* PtPdSe4 (010) in P21/c, no. 14, 5.9 Å thick film: GGA-PBE ionization energy 5.2 eV
* ordered In0.5Al0.5P0.5As0.5 (11-20) in P3m1, no. 156, 8.2 Å thick film: GGA-PBE ionization energy 5.4 eV